Simulation summary

Crystal	Space group	Case	Functional	Remark	Result
monoclinic PdAuZn	#8	-2.25% biaxial strain in the (001) plane	HSEsol	-	calculated bandgap 0.00 eV
cubic NaKTe	#216	-	LDA+SOC	doubtful	direction-averaged hole mass m_h (harmonic mean) 0.828 m_e
trigonal Hf2PtSSe5	#156	-	EV93	-	electron band mass 0.52 m_e
W (wolfram)	-	-0.5% uniaxial strain along [111]	optB86b-vdW	-	ρλ figure of merit for basal-plane transport 8.185 10⁻¹⁶ Ω m²; c-axis resistivity scaling figure of merit (ρ_0λ) 8.028 10⁻¹⁶ Ω m²; strain energy E_s 0.394 meV atom⁻¹; longitudinal stress in uniaxial tension (+) or compression (−) -1.768 GPa
tetragonal ordered BaTe0.5S0.5	#123	-	r2SCAN	-	ω_max(Γ) of the simulation cell 133.7 cm^-1; enthalpy of mixing ΔH_mix from the Fm-3m end members BaTe and BaS 92.15 meV atom⁻¹
alpha′-Ag3In	#221	+0.5% uniaxial strain along [111]	HISS	doubtful: the k-mesh, or the interpolation on it, may be too coarse; without LO-TO splitting	top zone-centre optical mode 147 cm^-1
monoclinic La2CuAl3	#8	-	rVV10	doubtful: it includes the strain energy of another functional's geometry	formation energy -0.41 eV per atom
Be2Br3I	Cm	on the lattice of Be2Cl3I	HSE06+D3	-	calculated minimum direct energy gap 5.980 eV